First-principles data

alpha-quartz silicon dioxide, C–Na complex (C_O–Na_i), charge 0, spin 1/2, about C1 symmetry, nucleus: Na with 4 O at 2.07 to 2.34 Å, part of the defect, 4.84 Å from the atom with the most spin / PBEsol on HSE06 geometries (remark: the isotropic part lacks core polarization) / isotropic ²³Na HFCC -0.20 MHz / axial component (A∥ − A_iso)/2 of the sodium-23 hyperfine tensor 0.15 MHz
wurtzite zinc(II) oxide, Cu–Na complex (Cu_Zn–Na_Zn), charge -1, spin 1/2, about Cs symmetry, nucleus: Na with 4 O at 2.18 to 2.22 Å, part of the defect, 3.11 Å from the atom with the most spin / HSE06 (remark: the isotropic part lacks core polarization) / isotropic ²³Na HFCC -0.60 MHz / axial component (A∥ − A_iso)/2 of the sodium-23 hyperfine tensor 0.51 MHz